DFT results

According to DFT (r2SCAN), tetragonal Au4PdPt4 (I4/mmm) has a calculated band gap of 0.00 eV. According to DFT (r2SCAN), monoclinic Al3C3Cr4Ti2 (C2/c) has a volume per atom of 12.0 Å³/atom.